DFT results

LAK run on TaNbFe (Imma) finished: density of electronic states g(E) within roughly 0.2 eV on either side of the Fermi level = 0.834 states/eV per atom
LDA run on TiNbVW (F-43m) finished: volume per atom = 15.0 Å3/atom
EAM (force field) run on Pt3Pd (I4/mmm), biaxially strained by -1.5% in the (001) plane finished: energy relative to the unstrained structure = 5.056 meV per atom, mean in-plane stress σ∥ (positive = tensile) = -3.659 GPa
PBEsol0 run on Lu3GaSiGe3O14 (C2/m) (remark: doubtful: it includes the strain energy of another functional's geometry) finished: excess enthalpy over a mechanical mixture of R-3m Lu4SiGe3O14 and R-3m Ga4SiGe3O14 = -14.04 meV per atom
HSE06 run on Ti2Fe3P2 (R3m), at the lattice parameters of Ti2Ru3P2 (remark: without LO-TO splitting) finished: highest phonon wavenumber at q = 0 (without LO–TO splitting) = 322 cm^-1
HISS run on rutile OsO2, +1.8% shear deformation between [110] and [001] finished: calculated Eg = 0.00 eV
AM05 run on HfCo3B (Pm-3m) finished: ΔHf = -0.50 eV per atom
GGA-PBEsol run on Nb4N5 (I4/m), +0.8% biaxial strain in the (001) plane finished: density of electronic states g(E) within roughly 0.2 eV on either side of the Fermi level = 0.221 states/eV per atom, energy relative to the unstrained structure = 2.778 meV per atom, mean in-plane stress σ∥ (positive = tensile) = 4.831 GPa
r²SCAN run on PdAuAgSn (I-4m2) finished: volume per atom = 17.8 Å3/atom
r²SCAN run on ScZn3AlO6 (R3m) finished: volume per atom = 11.2 Å3/atom
r²SCAN run on BaCaCuGe (R3m) finished: phonon contribution to the basal-plane electrical resistivity at room temperature = 53.45 uOhm cm, e-ph resistivity at room temperature (I ∥ c) = 155.8 uOhm cm, λe-ph = 0.395, electron mean free path λ (300 K) = 4.155 nm
PET-OMat-S (machine-learned potential) run on Ti2ZnN (R-3m) finished: volume per atom = 13.2 Å3/atom